Computed values

Calculations on the Zn_Si defect in hexagonal Mn₂Ni₃Si [No. 194] (sublattice concentration 1/6) with DFT (r2SCAN) yield a density of states within about 0.4 eV of the Fermi level of 0.481 states/eV per atom, a spin polarisation near the Fermi level of -14.47 %, a net spin moment of the cell of 53.03 μB and a largest spin moment on one atom of 3.979 μB.

With DFT (LDA), we obtain for the V_S× defect (5-fold site) in triclinic Bi₂S₃ [No. 2] (30-site supercell) a calculated gap between filled and empty levels of 0.161 eV.

With AM05, we obtain for the orthorhombic AlCu₃Ti₂ (010) surface [No. 65] (6.3 Å slab) (remark: doubtful: it includes the strain energy of another functional's geometry) a surface energy of 2.29 J/m2.

Calculations on trigonal C₃SiTiW [No. 156] with MS-PBEl yield a density of states within about 0.4 eV of the Fermi level of 0.354 states/eV per atom.

With hybrid DFT (HSE06), we obtain for the rhombohedral Ni₃Sn₂Zr₂ (112̄0) surface [No. 160] (4.3 Å slab) a density of states within about 0.2 eV of the Fermi level of 0.777 states/eV per atom.

With OFR2, we obtain for tetragonal LaMg₄Sr₃ [No. 123] a calculated band gap of 0.00 eV.

With DFT (r2SCAN), we obtain for the V_Ba× defect (3-fold site) in triclinic Ba₉In₄ [No. 2] (26-site supercell) a mean outward shift of the defect site's first shell of neighbours of 0.222 Å and a largest shift of a host atom of 0.887 Å.

With HSE12s, we obtain for tetragonal SnTiV [No. 139] a calculated band gap of 0.00 eV.

With DFT-PBEsol, we obtain for rhombohedral CrRbSe₂ [No. 160] a volume of 23.9 Å³/atom.

With EAM (force field), we obtain for triclinic Fe₂NiPd₂Pt₅ [No. 1] a transverse speed of sound in a polycrystal of 1.941 km/s and an elastic Debye temperature of 273.6 K.

Calculations on Pd substituting for Nb in Nb2AlC MAX phase [P63/mmc] (1 in 16) with DFT-PBEsol yield a density of states within about 0.4 eV of the Fermi level of 0.393 states/eV per atom.

With PBEsol+DMFT, we obtain for the Mn_Ti defect in monoclinic C₆Ti₂V₃Zr [No. 12] (sublattice concentration 1/4) a largest lasting moment of a d shell in the paramagnet of 1.827 μB and a largest instantaneous moment of a d shell of 2.497 μB.

With rVV10, we obtain for ScI3 [R-3] a calculated smallest direct gap of 2.068 eV.

Calculations on the orthorhombic O₃RbV (010) surface [No. 57] (22.6 Å slab) with DFT (r2SCAN) yield an ionization potential of 6.46 eV.

With DFT (r2SCAN), we obtain for the Sb_Ge defect in tetragonal ordered Sn₀.₅Ge₀.₅O₂ [No. 109] (Sb doping level: 25%) a lattice constant a of 6.593 Å, a lattice constant c of 6.208 Å, a mean distance from the doped site to its 6 nearest neighbours of 2.026 Å and a change in volume per atom of 4.966 %.

With rev-vdW-DF2, we obtain for a 2D sheet of orthorhombic PtS₂ [No. 61] (number of layers: 3) an ionization potential of 5.51 eV.

Calculations on a neutral N-on-C antisite (site 2 of 2) in Tl2CN2 [P-1] (30-atom cell, from the pure elements) with PET-MAD-S 1.6 (machine-learned potential) yield a formation energy of 1.25 eV.

Calculations on a sheet of ZrSn2SSe5 [Cm] (1 layer) with HSE06+D3 yield an electron affinity of 5.35 eV.

With MACE-MPA-0 (machine-learned potential), we obtain for cubic Co₂SiZn [No. 225] a lowest optical phonon at the zone centre (negative if imaginary) of 221.2 cm⁻¹.

Calculations on the orthorhombic BiClO₂Pb (110) surface [No. 63] (10.2 Å slab) with LAK (remark: doubtful: it includes the strain energy of another functional's geometry) yield a surface energy of 0.53 J/m2.

With DFT (r2SCAN), we obtain for MgNb2Rh3 [P4/mmm] a lattice constant a of 2.934 Å, a lattice constant c of 10.74 Å, a density of 9.315 g/cm³, a mean distance to the nearest neighbour of 2.725 Å and a shortest distance between two atoms of 2.709 Å.

With PET-OMAD-S (machine-learned potential), we obtain for Zn3Hg2Se2Te3 [Cm] a shear modulus (Hill average) of 18.77 GPa, a Young's modulus (Hill average) of 49.94 GPa, a highest zone-centre vibration of the computed cell of 206.3 cm⁻¹, a Poisson's ratio (Hill average) of 0.330, a longitudinal speed of sound in a polycrystal of 3.321 km/s and a transverse speed of sound in a polycrystal of 1.672 km/s.

Calculations on the rhombohedral CuGa₄Ir₂Sr (112̄0) surface [No. 166] (10.6 Å slab) with hybrid DFT (HSE06) yield a work function of 4.07 eV.

With DFT (LDA), we obtain for the Ge_As defect (next to 3 Pd and 6 Y) in trigonal AsPdY [No. 157] (sublattice concentration 1/9) (remark: doubtful: it includes the strain energy of another functional's geometry) a substitution energy of 0.81 eV.